DFT results

Within GGA-PBEsol, Hf4GaGeC2 (P-6m2) is found to have a single-crystal elastic constant C33 of 279.7 GPa, a single-crystal elastic constant C44 of 114.5 GPa, an isotropic Poisson ratio (VRH) of 0.220, a longitudinal wave speed c_L in a polycrystal of 5.103 km s⁻¹, a transverse wave speed c_T in a polycrystalline solid of 3.057 km s⁻¹ and a Θ_D (elastic) of 402.1 K.
Ta₂CoSi₂ (P4/mbm) was studied in GGA-PBEsol, where its single-crystal elastic constant C33 equals 283.6 GPa, its single-crystal elastic constant C44 equals 124.1 GPa, its isotropic Poisson ratio (VRH) equals 0.297, its longitudinal wave speed c_L in a polycrystal equals 5.696 km s⁻¹, its transverse wave speed c_T in a polycrystalline solid equals 3.062 km s⁻¹ and its Θ_D (elastic) equals 422.5 K.
Within GGA-PBEsol, TaIr₃Al₂ (P4/mmm) (under 5 GPa) is found to have a single-crystal elastic constant C33 of 447.9 GPa, a single-crystal elastic constant C44 of 172.7 GPa, an isotropic Poisson ratio (VRH) of 0.274, a longitudinal wave speed c_L in a polycrystal of 5.519 km s⁻¹, a transverse wave speed c_T in a polycrystalline solid of 3.077 km s⁻¹ and a Θ_D (elastic) of 424.9 K.
Within r2SCAN+rVV10, Sb₂SSe₂ (P3̄m1) is found to have a single-crystal elastic constant C33 of 40.98 GPa, a single-crystal elastic constant C44 of 9.80 GPa and an isotropic Poisson ratio (VRH) of 0.286.
Within r²SCAN, Ca2Pd3Ga (R-3m) is found to have a single-crystal elastic constant C33 of 170.2 GPa, a single-crystal elastic constant C44 of 21.43 GPa, an isotropic Poisson ratio (VRH) of 0.333, a longitudinal wave speed c_L in a polycrystal of 4.536 km s⁻¹, a transverse wave speed c_T in a polycrystalline solid of 2.269 km s⁻¹ and a Θ_D (elastic) of 285.2 K.
Within DFT-LDA, CsCdCl₂Br (P4/mmm) is found to have a single-crystal elastic constant C33 of 75.18 GPa, a single-crystal elastic constant C44 of 11.88 GPa, an isotropic Poisson ratio (VRH) of 0.315, a longitudinal wave speed c_L in a polycrystal of 3.711 km s⁻¹, a transverse wave speed c_T in a polycrystalline solid of 1.931 km s⁻¹ and a Θ_D (elastic) of 211.4 K.
Mg2HfTiIr2Zn2 (P-4m2) was studied in GGA-PBEsol, where its single-crystal elastic constant C33 equals 184.7 GPa, its single-crystal elastic constant C44 equals 85.00 GPa, its isotropic Poisson ratio (VRH) equals 0.336, its longitudinal wave speed c_L in a polycrystal equals 4.546 km s⁻¹, its transverse wave speed c_T in a polycrystalline solid equals 2.257 km s⁻¹ and its Θ_D (elastic) equals 301.9 K.
SiS₂ (silicon disulfide) (P4₂/nmc) (same cell size and shape as GeS₂) was studied in rVV10, where its single-crystal elastic constant C33 equals 22.68 GPa and its isotropic Poisson ratio (VRH) equals 0.200.
Within r²SCAN, La₅CSe₄ (I4) is found to have a single-crystal elastic constant C33 of 147.9 GPa, a single-crystal elastic constant C44 of 27.37 GPa, an isotropic Poisson ratio (VRH) of 0.269, a longitudinal wave speed c_L in a polycrystal of 4.438 km s⁻¹, a transverse wave speed c_T in a polycrystalline solid of 2.495 km s⁻¹ and a Θ_D (elastic) of 274.9 K.
BaCaAsH (P63mc) (on the lattice of BaCaPH) was studied in r²SCAN, where its single-crystal elastic constant C33 equals 38.90 GPa, its single-crystal elastic constant C44 equals 24.29 GPa, its isotropic Poisson ratio (VRH) equals 0.307, its longitudinal wave speed c_L in a polycrystal equals 4.021 km s⁻¹, its transverse wave speed c_T in a polycrystalline solid equals 2.121 km s⁻¹ and its Θ_D (elastic) equals 235.7 K.
Within rev-vdW-DF2, Ca2PbBr6 (P-31m) is found to have a single-crystal elastic constant C33 of 17.88 GPa, a single-crystal elastic constant C44 of 5.74 GPa and an isotropic Poisson ratio (VRH) of 0.277.
Within HSE, Sc2PSb (P63/mmc) is found to have a single-crystal elastic constant C33 of 153.4 GPa, a single-crystal elastic constant C44 of 74.78 GPa, an isotropic Poisson ratio (VRH) of 0.244, a longitudinal wave speed c_L in a polycrystal of 5.825 km s⁻¹, a transverse wave speed c_T in a polycrystalline solid of 3.388 km s⁻¹ and a Θ_D (elastic) of 400.2 K.